First-principles data

Compound; Case; Functional; Remark; Result
(101̄0)-cut slab of B4 (wurtzite, P63mc) ZnO with 6 cationic layers and vacuum on both sides; 2×1 cell, with 1 × (O replaced by 2 Cl) on each face per 34 Å² cell; r2SCAN+rVV10; not checked against measurements; "mean metal–ligand bond distance ⟨d⟩ in metal layer 1 numbered from the surface and averaged over the two faces 2.076 Å; mean metal–ligand bond distance ⟨d⟩ in metal layer 2 numbered from the surface and averaged over the two faces 1.971 Å; mean metal–ligand bond distance ⟨d⟩ in metal layer 3 numbered from the surface and averaged over the two faces 1.970 Å"
a free-standing (111) film of 5 cation layers cut from polar orthorhombic (Pca21) ZrO2; polar axis c, with 4 H2O taken up on each face per 46 Å² cell; r2SCAN+rVV10; not checked against measurements; "bond length averaged over cation layer 1 counting inward from the face toward which the polarization points 2.133 Å; bond length averaged over cation layer 2 counting inward from the face toward which the polarization points 2.136 Å; bond length averaged over cation layer 3 counting inward from the face toward which the polarization points 2.137 Å; bond length averaged over cation layer 4 counting inward from the face toward which the polarization points 2.139 Å; bond length averaged over cation layer 5 counting inward from the face toward which the polarization points 2.144 Å"
a free-standing (100) film of 4 cation layers cut from cubic (Fm-3m) HfO2; bare; r2SCAN+rVV10; "not checked against measurements; the film left that phase as it relaxed, and what it became depends on the search"; "mean metal–ligand bond distance ⟨d⟩ in metal layer 1 numbered from the surface and averaged over the two faces 2.039 Å; mean metal–ligand bond distance ⟨d⟩ in metal layer 2 numbered from the surface and averaged over the two faces 2.092 Å"
freestanding (201)-oriented antipolar Pbca Hf₀.₅Zr₀.₅O₂ thin film with a thickness of 3 cation layers; 10.0 x 5.2 x 5.1 Å reference cell for hkl, interleaved Hf and Zr planes, uncovered surfaces; r2SCAN+rVV10; "not checked against measurements; the film left that phase as it relaxed, and what it became depends on the search"; "average bond length in cation layer 1 from the surface with the higher vacuum level 2.070 Å; average bond length in cation layer 2 from the surface with the higher vacuum level 2.136 Å; average bond length in cation layer 3 from the surface with the higher vacuum level 2.069 Å"
suspended 6-cation-layer-thick TiO₂ membrane cut parallel to the (001) plane of anatase (I41/amd); 2×2 cell, with 1 × (O replaced by 2 F) on each face per 57 Å² cell; r2SCAN+rVV10; not checked against measurements; "mean metal–ligand bond distance ⟨d⟩ in metal layer 1 numbered from the surface and averaged over the two faces 1.877 Å; mean metal–ligand bond distance ⟨d⟩ in metal layer 2 numbered from the surface and averaged over the two faces 1.942 Å; mean metal–ligand bond distance ⟨d⟩ in metal layer 3 numbered from the surface and averaged over the two faces 1.945 Å"
(100)-cut slab of B1-MgO (Fm-3m) with 8 cationic layers and vacuum on both sides; both in-plane lattice parameters strained by -2%, bare faces; r2SCAN+rVV10; not checked against measurements; "mean metal–ligand bond distance ⟨d⟩ in metal layer 1 numbered from the surface and averaged over the two faces 2.061 Å; mean metal–ligand bond distance ⟨d⟩ in metal layer 2 numbered from the surface and averaged over the two faces 2.074 Å; mean metal–ligand bond distance ⟨d⟩ in metal layer 3 numbered from the surface and averaged over the two faces 2.071 Å; mean metal–ligand bond distance ⟨d⟩ in metal layer 4 numbered from the surface and averaged over the two faces 2.071 Å"